Calculations on WMoB2 (I41md) with r2SCAN yield a bare plasma frequency ωpl of 5.65 eV, an rms Fermi velocity ⟨v_F²⟩^(1/2) of 6.51 ×10⁵ m/s, a product of resistivity and mean free path of 10.6 ×10⁻¹⁶ Ω m², a minimum plasma frequency of 4.83 eV, a largest intraband plasma frequency of 6.02 eV and a resistivity–mean free path product along the best axis of 9.40 ×10⁻¹⁶ Ω m².
With r2SCAN, we obtain for Mn2Pd6B (P4/mmm) an unscreened Drude plasma energy of 3.95 eV, a minimum Drude plasma frequency over polarization directions of 3.72 eV, a −ε1/ε2 at 633 nm of 0.28, a solar absorptivity of the opaque material of 39 %, a T_lum (film thickness 10 nm) of 19 % and a spectral width of the hyperbolic regime of 0.00 eV.
With r2SCAN, we obtain for Fe₂Ni₇ (P6̄2m, No. 189) an iron electric field gradient (Vzz) of -0.33 ×10²¹ V/m² and an EFG asymmetry parameter η at the Fe site of 0.00.
Calculations on As₂CoSc₃ (Pnma, No. 62) with r2SCAN yield a scandium 3d occupation number per atom of 1.9, a centroid of the occupied Sc 3d PDOS (EF = 0) of -2.23 eV, a cobalt 3d occupation number per atom of 8.0, a centroid of the occupied Co 3d PDOS (EF = 0) of -1.77 eV, an arsenic 4s occupation number per atom of 1.6 and a centroid of the occupied As 4s PDOS (EF = 0) of -11.87 eV.
With HSE06, we obtain for Al₆CaMg₂O₁₂ (P6̄, No. 174) a calculated energy band gap of 5.13 eV.
Calculations on Ba₈Ga₂Sn (C2/m, No. 12) with r2SCAN yield a barium 5p occupation number per atom of 6.0, a centroid of the occupied Ba 5p PDOS (EF = 0) of -14.50 eV, a gallium 4s occupation number per atom of 1.7, a centroid of the occupied Ga 4s PDOS (EF = 0) of -5.37 eV, a gallium 4p occupation number per atom of 3.5 and a centroid of the occupied Ga 4p PDOS (EF = 0) of -0.82 eV.
With r2SCAN, we obtain for cubic praseodymium aluminate a praseodymium 5d occupation number per atom of 1.2, a centre of gravity of the occupied Pr 5d states with respect to the top of the valence band of -2.92 eV, an aluminum 3p occupation number per atom of 0.6, a centre of gravity of the occupied Al 3p states with respect to the top of the valence band of -4.27 eV, an oxygen 2p occupation number per atom of 5.1 and a centre of gravity of the occupied O 2p states with respect to the top of the valence band of -2.50 eV.
Calculations on RhS₆Te₂ (C2/m, No. 12) with r2SCAN+rVV10 yield an unscreened Drude plasma energy of 1.46 eV, a minimum Drude plasma frequency over polarization directions of 0.66 eV, a first (lowest) plasmon energy of 7.30 eV, an interband absorption edge of 0.39 eV, a solar absorptivity of the opaque material of 64 % and a T_lum (film thickness 10 nm) of 38 %.
With r2SCAN, we obtain for InSc (P4/mmm, No. 123) a modulus of rigidity (G) of 39.4 GPa, a Young's modulus E of 100 GPa, a Poisson ratio of 0.27, a density ρ of 5.96 g/cc, a bulk modulus (K) of 72.2 GPa and a universal anisotropy index (5G_V/GR + KV/KR − 6) of 1.3.
Calculations on AuFe₃N (Pm3̄m, No. 221) with r2SCAN yield a saturation magnetization of 1.62 T and a spin polarization of the density of states at the Fermi level of -71 %.
With r2SCAN, we obtain for Ru₃TaZr₂ (Cmmm, No. 65) a bare plasma frequency ωpl of 4.77 eV, an rms Fermi velocity ⟨v_F²⟩^(1/2) of 5.31 ×10⁵ m/s, a product of resistivity and mean free path of 12.6 ×10⁻¹⁶ Ω m², a minimum plasma frequency of 4.27 eV, a largest intraband plasma frequency of 5.03 eV and a resistivity–mean free path product along the best axis of 11.3 ×10⁻¹⁶ Ω m².
Calculations on LaPdGa (P-62m) with r2SCAN yield a mean interband ε″ (800–2500 nm) of 38.
With r2SCAN, we obtain for CCoY (P4/mmm, No. 123) a magnetization M of 0.00 μB/atom.
Calculations on Rh₄YZr₃ (R3̄m, No. 166) with r2SCAN yield an intensity reflection coefficient at 450 nm of 43 %, an intensity reflection coefficient at 550 nm of 52 %, an intensity reflection coefficient at 633 nm of 52 % and an intensity reflection coefficient at 650 nm of 53 %.
With r2SCAN, we obtain for IrNiScSi₃ (I4/mmm, No. 139) a g(EF) of 0.34 per eV per atom.
With r2SCAN+rVV10, we obtain for S2BrCl (P1) a sulfur 3p occupation number per atom of 3.9, a bromine 4p occupation number per atom of 5.1, a centre of gravity of the occupied Br 4p states with respect to the top of the valence band of -1.79 eV, a chlorine 3p occupation number per atom of 5.2 and a centre of gravity of the occupied Cl 3p states with respect to the top of the valence band of -2.63 eV.